* a-SiCN:H with 39 at.% H (modeled as Si$_{36}$N$_{22}$C$_{28}$H$_{54}$), reaction Si-C + H2O → Si-OH + H-C of one molecule with one Si-C bond, reaction at one 1.89 Å bond selected for a low product state, where the attacked Si has 1 H, 1 N and 2 C ligands and the departing C binds 1 H and 3 Si at 90°, 110° and 146° to that bond: rev-vdW-DF2 on r2SCAN+rVV10 geometries (remark: barely checked against measurements; the glass is a bond-switching model; probably about 0.2 eV too low, to judge by coupled cluster on molecules) transition-state energy (relative to the free gas and the empty glass) 1.32 eV, activation barrier (from the molecule's lowest state beside the bond) 1.73 eV
* amorphous SiO$_2$ surface bearing 4.1 OH groups per nm², reaction [C7H17NO2Si]H* + Ru(EtCp)2 → [C7H17NO2Si]Ru(EtCp)* + EtCpH (Ru(EtCp)2 = bis(ethylcyclopentadienyl)ruthenium) at a full inhibitor layer of (3-aminopropyl)triethoxysilane (bound by APTES + H* → SiC7H18NO2* + C2H6O; 1.4 per nm²), slab cell with a surface area of 1.45 nm²: HSE06-D3(BJ)//r2SCAN+rVV10 (remark: not checked against measurements; an unconfirmed saddle; one patch of a glass that a learned potential made; the slab has a lower form) transition-state energy (relative to the separated reactants) 1.91 eV, activation barrier (from the adsorbed state) 2.80 eV
* amorphous HfO$_2$ surface bearing 6.7 OH groups per nm², reaction [C6H6N]* + MoO2Cl2 → Cl* + [C6H6N]MoO2Cl at a full inhibitor layer of aniline (bound by aniline + OH* → C6H6N* + H2O; 4.2 per nm²), less one molecule per cell,, slab cell with a surface area of 1.19 nm²: rev-vdW-DF2//r2SCAN+rVV10 (remark: not checked against measurements; from a constrained structure, not a true saddle; one patch of a glass that a learned potential made; the constraint may raise the top) transition-state energy (relative to the separated reactants) 0.11 eV, activation barrier (from the adsorbed state) 0.97 eV
* hydroxylated m-ZrO$_2$(-111), bridging OH coverage 4.5 nm⁻², reaction SiMe2(NMe2)2 → SiMe2(NMe2)* + NMe2* (SiMe2(NMe2)2 = bis(dimethylamino)dimethylsilane), slab cell with a surface area of 1.33 nm²: HSE06-D3(BJ)//r2SCAN+rVV10 (remark: r2SCAN+rVV10 missed its lab check on barriers; a lower path may exist) transition-state energy (relative to the separated reactants) -0.02 eV
* amorphous Si$_3$N$_4$ film surface with NH$_2$ and NH site densities of 4.3 and 4.3 nm⁻², respectively, reaction N-[C4H8O]* + Mo(NtBu)2(NMe2)2 → N-Mo(NtBu)2(NMe2)* + [C4H8O]NMe2* (Mo(NtBu)2(NMe2)2 = bis(tert-butylimido)bis(dimethylamido)molybdenum) at a full inhibitor layer of butanal (bound by butanal → C4H8O*; 0.9 per nm²), slab cell with a surface area of 1.16 nm²: HSE06-D3(BJ)//r2SCAN+rVV10 (remark: not checked against measurements; from a constrained structure, not a true saddle; its edge-sharing tetrahedra may be unusually reactive; one patch of a glass that a learned potential made; the slab has a lower form) transition-state energy (relative to the separated reactants) 4.27 eV
* pristine Ru(0001), reaction AlMe3 → AlMe2* + Me* (AlMe3 = trimethylaluminium) at a full inhibitor layer of (dimethylamino)trimethylsilane (bound by SiMe3(NMe2) → SiC5H14N* + ½ H2; 1.9 per nm²), slab cell with a surface area of 1.57 nm²: optB88-vdW//r2SCAN+rVV10 (remark: not checked against measurements; from a constrained structure, not a true saddle; other bonds change too; the inhibitors move aside, over an unknown barrier; the top may be a constrained point on the way into the layer) transition-state energy (relative to the separated reactants) -0.49 eV
* pristine Cu(111), reaction [C5H4N]* + Ru(EtCp)2 → EtCp* + [C5H4N]Ru(EtCp)* (Ru(EtCp)2 = bis(ethylcyclopentadienyl)ruthenium) at a full inhibitor layer of pyridine (bound by pyridine → C5H4N* + ½ H2; 4.7 per nm²), slab cell with a surface area of 1.48 nm²: rev-vdW-DF2//r2SCAN+rVV10 (remark: not checked against measurements; from a constrained structure, not a true saddle) transition-state energy (relative to the separated reactants) 5.97 eV, activation barrier (from the adsorbed state) 6.50 eV
* Cu$_2$O(100) with bridging OH at an areal density of 5.6/nm², standing in for copper's native oxide, reaction Ru(EtCp)2 → C14H17Ru* + H* (by C-H scission, and then H2O leaves to the gas; Ru(EtCp)2 = bis(ethylcyclopentadienyl)ruthenium) at a full inhibitor layer of bis(dimethylamino)dimethylsilane (bound by SiMe2(NMe2)2 + H* → SiC4H12N* + C2H7N; 1.4 per nm²), slab cell with a surface area of 1.43 nm²: HSE06-D3(BJ)//r2SCAN+rVV10 (remark: not checked against measurements) transition-state energy (relative to the separated reactants) 0.74 eV, activation barrier (from the adsorbed state) 1.67 eV, shift of the transition-state energy by the inhibitor (inhibited less uninhibited surface, each at its best site) 0.29 eV, reaction energy (from the separated reactants to the adsorbed products) 0.42 eV, reaction energy (from the separated reactants to the separated products) 1.23 eV
* bare W(110), reaction HfCpCl3 → Hf(C5H5)Cl2* + Cl* (HfCpCl3 = trichloro(cyclopentadienyl)hafnium) at a full inhibitor layer of acetylacetone (enol) (bound by Hacac → C5H7O2* + ½ H2; 2.7 per nm²), less one molecule per cell,, 1.48 nm² cell: r2SCAN+rVV10 (remark: not checked against measurements) transition-state energy (relative to the separated reactants) -2.21 eV, activation barrier (from the adsorbed state) 0.34 eV, reaction energy (from the separated reactants to the adsorbed products) -2.38 eV
* pristine Mo(110), reaction MoO2Cl2 → MoO2Cl2* (between the inhibitors) at a full inhibitor layer of butanoic acid (bound by nPrCOOH → C4H7O* + O* + ½ H2; 3.9 per nm²), slab cell with a surface area of 1.54 nm²: optB88-vdW//r2SCAN+rVV10 (remark: not checked against measurements; a lower path may exist; the inhibitors move aside, over an unknown barrier; the top may be a constrained point on the way into the layer) transition-state energy (relative to the separated reactants) -0.39 eV, activation barrier (from the adsorbed state) 0.77 eV
* H-free amorphous silicon oxycarbide with 9 at.% C (Si$_{42}$C$_{10}$O$_{64}$ model), reaction Si-C + NH3 → Si-NH2 + H-C of one molecule with one Si-C bond, at one 1.96 Å bond picked for a low product, with the attacked Si bonded to 3 O and 1 C, and the leaving C to 4 Si at angles of 105°, 106° and 127° to the bond: PBE0-D3(BJ) on r2SCAN+rVV10 geometries (remark: barely checked against measurements; the glass is a bond-switching model; probably about 0.2 eV too low, to judge by coupled cluster on molecules; the highest of 3 saddles; a higher saddle may lie on the way) transition-state energy (relative to the free gas and the empty glass) 1.49 eV
* borophosphosilicate glass with three B and two P to 14 Si (modelled as Si28B6P4O75), reaction P=O + HF → P(F)-OH of one molecule with one P=O bond, at one 1.45 Å bond picked as typical, with the attacked P bonded to O at 1.45, O at 1.54, O at 1.57 and O at 1.60 Å, and the double bond's O to 1 P: rev-vdW-DF2 on r2SCAN+rVV10 geometries (remark: barely checked against measurements; the glass is a bond-switching model; other bonds change too; probably about 0.2 eV too low, to judge by coupled cluster on molecules; the highest of 2 saddles) transition-state energy (relative to the free gas and the empty glass) 0.42 eV, activation barrier (from the molecule's lowest state beside the bond) 0.53 eV
* amorphous Al2O3 with 7.2 OH per nm², reaction [CH3S]* + Mo(CO)6 → [CH3S]Mo(CO)5* + CO at a full inhibitor layer of methanethiol (bound by MeSH + OH* → CH3S* + H2O; 4.5 per nm²), 1.11 nm² cell: optB88-vdW//r2SCAN+rVV10 (remark: not checked against measurements; one patch of a glass that a learned potential made; the slab has a lower form) transition-state energy (relative to the separated reactants) 0.42 eV, activation barrier (from the adsorbed state) 1.24 eV, reaction energy (from the separated reactants to the adsorbed products) 0.16 eV, reaction energy (from the separated reactants to the separated products) 0.17 eV
* Si$_{52}$N$_{56}$H$_{16}$ supercell representing Si-rich amorphous SiN:H with 13 at% H, reaction Si-Si + HF → Si-F + H-Si of one molecule with one Si-Si bond, on average for 3 bonds taken as representative: PBE0-D3(BJ) on r2SCAN+rVV10 geometries (remark: barely checked against measurements; the glass is a bond-switching model; probably about 0.2 eV too low, to judge by coupled cluster on molecules; many such bonds gave no path) transition-state energy (relative to the free gas and the empty glass) 1.68 eV, activation barrier (from the molecule's lowest state beside the bond) 1.88 eV
* TiN (100), bare, reaction RuCp2 → C10H9Ru* + H* (by C-H scission, on the surface's metal atoms; RuCp2 = bis(cyclopentadienyl)ruthenium) at a full inhibitor layer of bis(dimethylamino)dimethylsilane (bound by SiMe2(NMe2)2 → SiC4H12N* + C2H6N*; 1.1 per nm²), less one molecule per cell,, slab cell with a surface area of 1.78 nm²: rev-vdW-DF2//r2SCAN+rVV10 (remark: not checked against measurements; an unconfirmed saddle) transition-state energy (relative to the separated reactants) 0.31 eV, activation barrier (from the adsorbed state) 1.00 eV, shift of the transition-state energy by the inhibitor (inhibited less uninhibited surface, each at its best site) -0.52 eV
* pristine Co(0001), reaction [C5H14NSi]* + Ru(EtCp)2 → EtCp* + [C5H14NSi]Ru(EtCp)* (Ru(EtCp)2 = bis(ethylcyclopentadienyl)ruthenium) at a full inhibitor layer of (dimethylamino)trimethylsilane (bound by SiMe3(NMe2) → SiC5H14N* + ½ H2; 2.0 per nm²), less one molecule per cell,, slab cell with a surface area of 1.47 nm²: optB88-vdW//r2SCAN+rVV10 (remark: not checked against measurements; from a constrained structure, not a true saddle) transition-state energy (relative to the separated reactants) 2.67 eV, activation barrier (from the adsorbed state) 4.17 eV